DFT results

Sc5Bi4Te in I4/m / DFT-PBEsol / magnetic moment per atom 0.00 Bohr magnetons per atom
cation-ordered wurtzite Zn3WN4 / r2SCAN+D4 / volume 12.1 Å^3/atom
YCBr in C2/m, No. 12 / rev-vdW-DF2 / magnetic moment per atom 0.00 Bohr magnetons per atom
Ba2CaUO6 in P21/c, No. 14 / Boltzmann equation in r2SCAN / relative coherence contribution to the lattice thermal conductivity at 300 K (BTE, r2SCAN) 23.26 % / max-to-min anisotropy ratio of the phonon thermal conductivity at 300 K from r²SCAN BTE calculations 1.12 / lattice thermal conductivity along the least conductive direction at 300 K (BTE, r2SCAN) 1.47 W/mK / mean ratio of phonon line width to phonon frequency at 300 K (DFT-BTE, r2SCAN) 4.29 % / orientationally averaged κ_lat at 300 K from r2SCAN 1.56 W/mK
CaLaN4 in P4/mmm, No. 123 / DFT-r2SCAN / magnetic moment per atom 0.00 Bohr magnetons per atom
pyrochlore calcium pyrotantalate / DFT-HSE06 / calculated smallest direct band-gap energy E_g,dir 3.85 eV / ρ 6.48 g/cm³ / decomposition energy ΔE_d (compound minus competing phases) 14 meV/atom
Sc3Se2S2 in R-3m / DFT-r2SCAN / magnetic moment per atom 0.00 Bohr magnetons per atom
Fe2Co3Al in P-3m1, No. 164 / DFT-r2SCAN / CIELAB a* − b* -0.6
MgBe2P2 in P-3m1 / r2SCAN+rVV10 / ρ 2.44 g/cm³ / decomposition energy ΔE_d (compound minus competing phases) -89 meV/atom / cohesive energy of the solid 3.92 eV atom⁻¹
HgGaSbTe in Pmn21 / r2SCAN+rVV10 / ΔH_f -0.19 eV atom⁻¹
Na3AgS2 in R-3c, No. 167, (10-10) facet / DFT-r2SCAN / surface energy γ 0.45 J/m^2
Fe2Zn in I4/mmm, No. 139, (110) facet / r2SCAN+rVV10 / surface energy γ 2.23 J/m^2